compound; space group; system; functional; remark; result
bare GaAs(110) surface; -; "reaction CCl4(g) → CCl3* + Cl* (dissociative adsorption; CCl3 goes to the As atom and Cl to the Ga atom) at two top atoms that face each other across a trough (bare Ga and bare As), A = 1.35 nm² per surface cell"; RPBE//r²SCAN+rVV10; not checked against measurements; "precursor-state adsorption energy before reaction (negative = bound) 0.29 eV; energy change on going from the separated reactants to the product -0.28 eV"
aqueous Ti(OH)2F-OTi(OH)3 + HF + H3O⁺ reaction (Ti–O cleavage, TiO2 cluster model); -; 3 additional explicit water molecules, 1 M preassociated etchant, incoming ligand binds to the metal first; B3LYP-D4/C-PCM; "this method missed its lab check; the metal has fewer neighbors than in many solids, so may react far more easily than its film; the metal may hold too few waters; ωB97M-V's barriers on metals are below measured ones; forms with a further bridge, which can be much lower, were left out"; increase in Gibbs energy at 25 °C across the pair of points setting the barrier in ωB97M-V 42.6 kJ/mol
hexagonal hafnium diboride; P6/mmm; substitutional Zn impurity at the Hf site (ZnHf); PBEsol on r²SCAN geometries; "not checked against measurements; may not be converged with the cell's size"; heat of solution of zinc (references: bulk Zn and bulk Hf) 4.73 eV
a-InGaZnO (In:Ga:Zn = 1:3:6); -; O atom (bonded to 2 Ga and 1 Zn at 1.85 to 2.10 Å), sample 8, generated by quenching, no defect introduced; r2SCAN meta-GGA; "such values missed their lab check; a learned potential made the glass; the sign means little, as η is near 1"; "¹⁷O quadrupolar coupling constant C_Q 5.62 MHz; electric-field-gradient (EFG) asymmetry η 0.93"
amorphous InGaZnO4 quenched at 3 K/ps; -; "In atom (bonded to 6 O; 3.19 Å from the defect) at an O vacancy with one H 2.4 Å away (charge -1; as H on metal; the missing O was bonded to 2 Ga and 1 Zn; the metals nearest to the vacant site are Zn at 1.4 Å, Ga at 1.4 Å, Ga at 2.0 Å, Zn at 3.4 Å and Zn at 3.7 Å)"; r2SCAN meta-GGA; "not checked against measurements; a learned potential made the glass; it may ionize in a larger cell; metals trap two of the electrons, and in HSE06 such forms are almost never as stable as charge +1; without the cell's charged background, about 0.2 eV higher per unit of positive charge; with the core hole its sign may differ"; "initial-state contribution to the In 1s binding energy shift from the average over In atoms in the defect-free film 0.34 eV; change in the atom's initial-state In 1s binding energy on introducing the defect 0.15 eV"
α-cristobalite SiO2(101) with 4.9 single silanols per nm²; -; band of the Mo-O stretch of O bonded to Mo (one mode per cell) at the reacting site before the step O-MoOCl3* + H2O → O-MoOCl2(OH)* + HCl (earlier: MoOCl4 binds at O-H and loses Cl as HCl), 1.6 nm² cell; r²SCAN+rVV10; -; "d_avg of the bonds involved in the stretching mode 1.652 Å; Cartesian harmonic force constant k coupling the two atoms along their bond 55.6 eV/Å²"
anatase TiO2(001) hydroxylated to 4.7 terminal OH groups/nm²; -; "C atom (in C7H18NSi, which has no bond to the surface; bonded to 3 H and Si; C-Si 1.86 Å) of reacted trimethyl(pyrrolidino)silane (turned into C7H18NSi (with H from the slab, with no bond to the surface)), areal coverage of 0.78 per square nanometer"; HSE06 ΔSCF on r²SCAN+rVV10 geometries; "not checked against measurements; the real surface's full reconstruction is left out; other products may be lower"; core-level C 1s binding-energy shift (relative to C bonded to 3 H and Si in gaseous SiMe3(NC4H8)) 1.51 eV
indium gallium oxide (amorphous, 1 In per 5 Ga); -; "O atom (bonded to 3 Ga; 2.88 Å from the defect) at an O vacancy with two H 4.0 and 5.8 Å away (charge +2; as one H on metal and a hydroxyl; the missing O was bonded to 3 Ga; the metals nearest to the vacant site are Ga at 2.1 Å, Ga at 2.2 Å, Ga at 2.6 Å, Ga at 2.8 Å and Ga at 3.0 Å)"; HSE06 on r²SCAN geometries; "such values missed their lab check; a learned potential made the glass; includes a lasting rearrangement of the glass"; ¹⁷O quadrupolar coupling constant C_Q 6.84 MHz
aluminium nitride; -; substitutional C impurity at the N site neighboring a substitutional Sc impurity at the Al site (CN–ScAl), charge 0, spin 1/2, about C3v symmetry, nucleus: N with 4 Al at 1.90 to 1.93 Å, 5.13 Å from the atom with the most spin; HSE06 hybrid DFT; -; "¹⁴N isotropic hyperfine coupling constant 0.35 MHz; dipolar hyperfine coupling T of ¹⁴N (A∥ = A_iso + 2T) 0.22 MHz; quadrupolar coupling constant C_Q for nitrogen-14 0.30 MHz; EFG asymmetry (V_xx − V_yy)/V_zz 0.00; local spin population from Voronoi analysis 0.003 electrons; atomic p spin population ρ_p (PAW sphere) 0.002 electrons"
gaseous MeCHO; -; name: acetaldehyde; binary-encounter-Bethe (BEB) theory on G0W0 levels//ωB97X-D3(BJ); not checked against measurements; electron energy E_max at peak ionization cross section 84 eV
iPrOH adsorbed on bare β-Si3N4(0001); -; adsorbed as the whole molecule, 0.67 per square nanometre; r²SCAN+rVV10; "not checked against measurements; the surface is metastable, as it has a lower form; at best metastable, as a reacted form is lower in r2SCAN+rVV10"; E_slab+ads − E_slab − E_ads,free -0.82 eV
4H-SiC; P63mc; Mg on Si's site next to Si on C's site, in its lowest form at each charge; DD-r²SCAN; not checked against measurements; "ΔV_rel (q = -1, E_F = E_V) 20.2 Å³; relaxation volume for q = -1, E_F at the CBM 19.7 Å³; biaxial strain coefficient of the formation energy ((001) plane, tensile strain positive) in charge state -1, Fermi energy at the valence-band maximum -687 meV/%; strain coefficient of the formation energy for uniaxial stress along [100], tension positive, charge state q = -1, E_F = VBM -274 meV/%"
Ru(0001), with a quarter layer of O in hcp hollows (2×2); -; "band of the scissor of CH2 bonded to C and two Ru (mixed with the antisymmetric deformation of CH3 bonded to C; one mode per cell) at the reacting site after the step ZnEt2 → ZnEt* + Et*, 1.0 nm² cell"; r²SCAN+rVV10; the product may have lower forms; proportion of the band due to the named motion 61 %
Ir(acac)3* → Ir(CH3C(O)CC(CH3)O)(acac)2* + H* step on iridium (111) bearing 3.7 adsorbed CH3 per nm²; -; 1.61 nm² cell, acac: acetylacetonate; r²SCAN+rVV10//rev-vdW-DF2; "the same calculation in rev-vdW-DF2 missed its lab check on clean surfaces' barriers; any barrier to entering the layer is left out"; TS energy vs. gas-phase reactant -1.95 eV
interstitial H near the interface of Al2O3 on cation-terminated In0.5Ga0.5As(001); -; 0.4 Å into the amorphous Al2O3 from interface 1, the upper cation-terminated (001) face of In0.5Ga0.5As against Al2O3, bonded to 1 O at charge +1, bonded to 1 In at charge -1; TASK; "one site in one model; one charge is only metastable; the H stays a proton, with its electrons on the stack's own atoms; a charge may be bound only by the small cell; the same calculation in HSE06 missed its lab check"; Fermi level position above the In0.5Ga0.5As VBM where the stable charge state changes between +1 and 0 1.33 eV
cubic Y2O3; Ia-3; Sn on Y's site, charge -2, spin 1/2, on the Y site with 6 O at a mean 2.28 Å, about C3 symmetry, nucleus: Y with 6 O at 2.25 to 2.32 Å, 5.9 Å from the atom with the most spin, mean of 3 alike; HSE06 hybrid DFT; "this charge is never the stable one; the isotropic part lacks core polarization"; "A_iso(⁸⁹Y) -0.71 MHz; ⁸⁹Y uniaxial hyperfine constant (A∥ − a_iso)/2 -0.09 MHz"
a Ge dangling bond (backed by two Si and one Ge) near the interface of SiO2 on relaxed Si0.75Ge0.25(001); -; 0.9 Å into the Si0.75Ge0.25 from interface 1, total charge 0, reaction: Ge• + HF → Ge-F + H; HSE06 hybrid DFT; "one path at one site in one model; the released atom ends up bonded, not free; not checked against measurements"; "IS energy referenced to the separated reactants, neutral dangling bond and gas-phase HF -0.05 eV; E_TS relative to neutral DB + HF(g) 1.34 eV"
a-InGaZnO (In:Ga:Zn = 1:1:4); -; O atom (bonded to 1 Ga and 3 Zn at 1.79 to 2.43 Å), sample 5, generated by quenching, no defect introduced; HSE06 on r²SCAN geometries; "such values missed their lab check; a learned potential made the glass"; ¹⁷O quadrupolar coupling constant C_Q 3.82 MHz
amorphous Nb2O5 network; -; reaction Nb-O + HCl → Nb-Cl + H-O of one molecule with one Nb-O bond, for one 1.9 Å Nb–O linkage taken as typical, its attacked Nb starting with 6 bonds to O and its outgoing O with 3 to Nb at 106° and 131° to the linkage, once the molecule has reacted; r²SCAN+rVV10; "a learned potential made the glass; other bonds change too; the molecule falls apart with no barrier; the attacked bond doesn't fully break"; "partial charge of the attacked niobium from Bader analysis 2.73 e; Bader charge on the leaving O atom -1.30 e; QTAIM charge of the molecule's Cl atom -0.61 e; QTAIM charge of the transferred H atom 0.64 e"
hexagonal vanadium(III) nitride; P-6m2; vacancy-assisted Zr migration, on the V sublattice, in a pair with one V vacancy; r2SCAN meta-GGA; a structure wasn't relaxed in its final electronic state; "QTAIM charge of Zr in the ground-state configuration 1.97 e; Zr magnetic moment in the lowest-energy configuration 0 μB; defect-induced volume change upon relaxation, lowest-energy state 5.6 Å³; shortest Zr–N interatomic distance in the most stable configuration 2.11 Å"
cubic aluminium; Fm-3m; randomly distributed Pt_Al substitutional defects, 2.9 defects per 100 lattice sites, static lattice, directionally averaged; r²SCAN + Kubo-Greenwood on PBEsol geometries; -; "residual (zero-temperature) resistivity 7.3 μΩ-cm; ρ_res/c (c = defect concentration) 2.5 μΩ cm per % of sites"
amorphous In-Zn oxide (In:Zn = 1:2); -; "O atom (bonded to 4 In; 3.38 Å from the defect) at interstitial H (charge -1; as a hydroxyl; nearest metals In at 2.4 Å, Zn at 2.5 Å, Zn at 2.5 Å, In at 2.6 Å and Zn at 3.4 Å)"; LAK on r²SCAN geometries; "such values missed their lab check; a learned potential made the glass; it may ionize in a larger cell; metals trap two of the electrons, and in HSE06 such forms are almost never as stable as charge +1"; ¹⁷O quadrupolar coupling constant C_Q 1.71 MHz
SiO2 on Si0.5Ge0.5(001) strained to Si; -; Si dangling bond (backed by two Si and one Ge, a centre of the Pb family) near the interface, 0.9 Å into the Si0.5Ge0.5 from interface 1, total charge 0, reaction: Si-F + H2O → Si-OH + HF; HSE06 hybrid DFT; "one path at one site in one model; not checked against measurements"; "energy at the top of the reaction barrier, taking the isolated uncharged passivated site plus H2O in vacuum as zero 1.08 eV; final-state energy E_FS measured from the neutral passivated site and gas-phase H2O at infinite separation 0.11 eV"
gallium mononitride; -; substitutional P impurity at the N site neighboring a Be interstitial (P_N–Be_i), charge +1, spin 1/2, about Cs symmetry, nucleus: Be with 2 N at 1.73 Å, 1 P at 2.09 Å and 5 Ga at 2.23 to 2.42 Å, part of the defect and with the most spin; HSE06 hybrid DFT; this charge is never the stable one; "⁹Be hyperfine eigenvalue with the smallest magnitude -70 MHz; ⁹Be hyperfine tensor principal value intermediate in absolute size -70 MHz; ⁹Be hyperfine eigenvalue with the largest magnitude -83.9 MHz"